| formula | symmetry | system | functional | calculated Eg [eV] | measured |
|---|---|---|---|---|---|
| Pb2Hg2SSe3 | Pm, no. 6 | - | B3PW91 | 1.31 | - |
| SnGe3Se4 | Pm, no. 6 | +0.75% equibiaxial strain in (001) | DFT (LDA) | 0.66 | - |
| SiWO5 | I4mm, no. 107 | - | HSE06@PBE | 3.50 | - |
| BaPbO3 | P6_3/mmc, no. 194 | - | DFT (LDA) | 1.06 | - |
| CdHg5S6 | Pm, no. 6 | - | hybrid DFT (HSE06) | 0.59 | - |
| cristobalite-type BAsO4 | I-4, no. 82 | +3% equibiaxial strain in (110) | DFT (r2SCAN) | 4.99 | - |
| La2Lu2N3F3 | Pm, no. 6 | ε_biax = +2% in the (001) plane, all other strains zero | HSEsol | 2.15 | - |
| InGaPAs | P3m1 | - | hybrid DFT (HSE06) | 1.14 | - |
| C | Fd-3m, no. 227 | - | LAK | 4.70 | band gap = 5.4 eV (diamond, 0 K) |
| NbFe6Ge6 | P6/mmm | +3% shear strain between [1-100] and [0001] | DFT (PBE) | 0.00 | - |
| SnGeO4 | Cmmm, no. 65 | -0.8% axial strain in the [100] direction | DFT (LDA) | 0.56 | - |
| Sr2TaHfO6 | P4/mmm, no. 123 | 5 GPa | LAK | 0.00 | - |